{"formula": "I4/m Nb5Te4(100) on P21/m PbTi3O7(100)", "xc": "r2SCAN+rVV10", "shortest nearest-neighbor distance across the interface [angstrom]": 2.21, "interface dipole potential step ΔV [eV]": 0.903}
{"formula": "orthorhombic TiGe2(010)/trigonal BaMg2P2(0001) junction", "xc": "r2SCAN+rVV10", "shortest nearest-neighbor distance across the interface [angstrom]": 2.30, "interface dipole potential step ΔV [eV]": 1.54}
{"formula": "Fd-3m MgIn2S4(100) on F-43m GaP(100)", "xc": "r2SCAN+rVV10", "shortest nearest-neighbor distance across the interface [angstrom]": 2.33, "interface dipole potential step ΔV [eV]": -0.354}
{"formula": "cubic YPt3(100)/cubic BaSnO3(100) junction", "xc": "r2SCAN+rVV10", "shortest nearest-neighbor distance across the interface [angstrom]": 2.59, "interface dipole potential step ΔV [eV]": 0.136}
{"formula": "cubic NiAl(110)/cubic KBr(110) junction, coincidence cell 3", "xc": "r2SCAN+rVV10", "shortest nearest-neighbor distance across the interface [angstrom]": 2.70, "interface dipole potential step ΔV [eV]": 1.26}
{"formula": "hexagonal CuS(0001)/c-BN(110) junction", "xc": "r2SCAN+rVV10", "shortest nearest-neighbor distance across the interface [angstrom]": 2.04}
{"formula": "Fd-3m SrPd2(110) on Pnma MoO3(100)", "xc": "r2SCAN+rVV10", "shortest nearest-neighbor distance across the interface [angstrom]": 2.30, "interface dipole potential step ΔV [eV]": -3.73}
{"formula": "L12 CuAu3(100)/defect chalcopyrite ZnAl2Te4(100) junction", "xc": "r2SCAN+rVV10", "shortest nearest-neighbor distance across the interface [angstrom]": 2.44, "interface dipole potential step ΔV [eV]": -0.204}
{"formula": "I4/mmm Pt2Si(100) on I-4 Cu2ZnSnSe4(100)", "xc": "r2SCAN+rVV10", "shortest nearest-neighbor distance across the interface [angstrom]": 2.32, "interface dipole potential step ΔV [eV]": 0.573}
{"formula": "hexagonal Ti2AlC(0001)/PbFCl-type LaSF(001) junction", "xc": "r2SCAN+rVV10", "shortest nearest-neighbor distance across the interface [angstrom]": 2.34, "interface dipole potential step ΔV [eV]": 0.539}
{"formula": "fcc Pb(111)/monoclinic Zn2V2O7(021) junction", "xc": "r2SCAN+rVV10", "shortest nearest-neighbor distance across the interface [angstrom]": 2.46, "interface dipole potential step ΔV [eV]": -1.84}
{"formula": "trigonal SrMg2N2(0001)/SiO2(101) [P4_12_12] junction, coincidence cell 2", "xc": "r2SCAN+rVV10", "shortest nearest-neighbor distance across the interface [angstrom]": 1.65, "interface dipole potential step ΔV [eV]": -3.99}